- GeSiC$_2$ (P$\bar{6}$m2, No. 187), uniaxially strained by +0.5% along [11$\bar{2}$0]: M11 calculated band gap E$_g$ 6.5 eV
- In$_2$As$_2$STe$_5$ (R3m, No. 160): rVV10 calculated band gap E$_g$ 0.0 eV
- rock-salt cadmium(II) oxide: HSEsol calculated band gap E$_g$ 0.8 eV; vs measured: optical gap 2.3 eV (direct)
- MgCl2 (P42/mnm): HSE06 calculated band gap E$_g$ 6.1 eV; vs measured: MgCl2 (R-3m): band gap 9.2 eV
- rock-salt magnesia: LAK calculated band gap E$_g$ 5.9 eV; vs measured: band gap 7.67 eV (ground-state structure, not zinc-blende; at Γ)
- LaH$_2$I (R$\bar{3}$m, No. 166), shear strain of +3% between the [11$\bar{2}$0] and [1$\bar{1}$00] directions: HISS calculated band gap E$_g$ 3.4 eV
- Sn$_2$HgZnO$_6$ (R3, No. 146), lattice parameters set to ZnHgPb$_2$O$_6$ values: HSE06 calculated band gap E$_g$ 1.4 eV
- PtK$_2$S$_2$ (Immm, No. 71), +1% equibiaxial strain in (010): HSE06 calculated band gap E$_g$ 2.4 eV
- SnB$_2$TiS$_6$ (R$\bar{3}$, No. 148), +0.5% equibiaxial strain in (0001): HSEsol calculated band gap E$_g$ 0.8 eV
- MoHfSi$_2$C$_4$ (P3m1, No. 156), +2% equibiaxial strain in (0001), other strain components zero: SOGGA11 calculated band gap E$_g$ 0.0 eV
- CoCu$_2$SiSe$_4$ (Fmm2, No. 42): PBEsol calculated band gap E$_g$ 0.0 eV
- AlIn$_3$As$_4$ (P3m1, No. 156), +0.75% equibiaxial strain in (0001): DD-RSH-CAM calculated band gap E$_g$ 0.8 eV
- PbZnAsSb (Cc, No. 9), lattice parameters set to ZnSnAsSb values: HSEsol+SOC calculated band gap E$_g$ 0.0 eV
- SnGaPt$_{10}$ (P$\bar{1}$, No. 2): HSE06 calculated band gap E$_g$ 0.0 eV
- Mg$_4$RbSb$_3$ (P4/mmm, No. 123), 2 GPa: LC-ωPBE+SOC calculated band gap E$_g$ 4.8 eV
- AgPtMg$_2$ (Fm$\bar{3}$m, No. 225): PBEsol calculated band gap E$_g$ 0.0 eV
- InIrOsTi (F$\bar{4}$3m, No. 216): LDA calculated band gap E$_g$ 0.0 eV
- Al$_3$InN$_4$ (P3m1, No. 156), +1.6% equibiaxial strain in (0001): HSE06 calculated band gap E$_g$ 2.7 eV
- Co$_3$Si (Fm$\bar{3}$m, No. 225): HISS calculated band gap E$_g$ 0.0 eV; vs measured: Co3Si (phase not stated): band gap 0 eV (metallic, no gap)
- ZnAuIrZr (I$\bar{4}$m2, No. 119): HSE12s+SOC calculated band gap E$_g$ 0.0 eV
- SnCuPd$_2$ (I4/mmm, No. 139), -1.5% equibiaxial strain in (010): LDA calculated band gap E$_g$ 0.0 eV
- Ca2PtAuP2 (P-6m2), +4.5% biaxial strain in the (001) plane, other dimensions held: LAK calculated band gap E$_g$ 0.0 eV
- LaNi (Cmcm): vdW-DF calculated band gap E$_g$ 0.0 eV; vs measured: band gap 0 eV (a metal, no gap)
- RhAuZr (I4mm, No. 107): MS-B86bl calculated band gap E$_g$ 0.0 eV
- Ru2RhCo (P2/m), on the lattice of Ru2RhPt: r2SCAN calculated band gap E$_g$ 0.0 eV
- Al$_2$GaInN$_4$ (Amm2, No. 38), -0.5% equibiaxial strain in (001): HSE06 calculated band gap E$_g$ 2.9 eV
- TiZrS$_4$ (P$\bar{3}$m1, No. 164), -1.5% equibiaxial strain in (0001): HSE06+D3(BJ) calculated band gap E$_g$ 1.0 eV
- HgZnZr$_2$Sc$_8$ (I4/mmm, No. 139): HSE12s calculated band gap E$_g$ 0.0 eV
- Rb$_2$GeF$_4$Br$_2$ (I4/mmm, No. 139), +2.25% equibiaxial strain in (100): HSE06 calculated band gap E$_g$ 5.3 eV
- TiHfPb$_2$O$_6$ (Cm, No. 8): SCAN+rVV10 calculated band gap E$_g$ 1.8 eV
- Lu$_4$Sr$_2$BaO$_9$ (R3, No. 146): r2SCAN+D3(BJ) calculated band gap E$_g$ 4.0 eV
- ReZrS$_4$ (Cm, No. 8): r2SCAN-L calculated band gap E$_g$ 0.0 eV